First-principles data

According to PBE, CrMnO4 (Cmmm, no. 65) has a DOS near EF (about ±0.2 eV) of 0.305 states/eV per atom, a spin polarization near the Fermi level of -77.54 % and a largest atomic spin magnetic moment of 2.487 μ_B.
At the PBE level, Zn2AsH (P4/mmm, no. 123) shows a DOS near EF (about ±0.2 eV) of 0.255 states/eV per atom, a Fermi-surface average of vF of 8.543 10⁵ m/s, a Hill shear modulus of 25.98 GPa, a Young's modulus (Voigt–Reuss–Hill average) of 70.07 GPa, a c11 of 103.5 GPa and a c12 of 80.06 GPa.
At the PBEsol level, GaAlTe3 (C2/m, no. 12) (remark: doubtful) shows a DOS near EF (about ±0.2 eV) of 0.116 states/eV per atom.
At the PBE level, Au3Sn (P-6m2, no. 187) shows a DOS near EF (about ±0.2 eV) of 0.311 states/eV per atom and a Fermi-surface average of vF of 11.49 10⁵ m/s.
According to PBEsol, PdGe (F-43m, no. 216) has a DOS near EF (about ±0.2 eV) of 0.474 states/eV per atom and a Fermi-surface average of vF of 9.038 10⁵ m/s.
According to PBEsol, CdTi4P4S (I4/mmm, no. 139) has a DOS near EF (about ±0.2 eV) of 0.751 states/eV per atom, a Hill shear modulus of 22.16 GPa, a Young's modulus (Voigt–Reuss–Hill average) of 61.18 GPa, a c11 of 127.8 GPa, a c12 of 47.26 GPa and a c13 of 41.80 GPa.
According to RPBE, PtAu4 (Im-3m, no. 229) (with the lattice vectors of PtHg4) (remark: doubtful) has a DOS near EF (about ±0.2 eV) of 0.511 states/eV per atom.
According to r2SCAN, ordered Mg0.5Zn0.5Cu3 (P4/mmm, no. 123) (under biaxial strain of -0.8% in the (110) plane) has a DOS near EF (about ±0.2 eV) of 0.280 states/eV per atom, a ΔE vs. the undeformed cell of 1.455 meV/atom and an avg. in-plane stress (+ = tension) of -1.887 GPa.
At the PBEsol level, Ag4CuNiSn2 (Pm, no. 6) (under biaxial strain of -2.4% in the (001) plane) shows a DOS near EF (about ±0.2 eV) of 0.392 states/eV per atom.
At the WC level, a 2D sheet of TaWS4 shows a DOS near EF (about ±0.2 eV) of 0.402 states/eV per atom.
At the PBE level, ordered NiGe0.25Si0.75 (Pm, no. 6) shows a DOS near EF (about ±0.2 eV) of 0.276 states/eV per atom.
According to LDA, a 2D sheet of VS2 (with the lattice vectors of VSe2) (remark: doubtful) has a DOS near EF (about ±0.2 eV) of 0.968 states/eV per atom.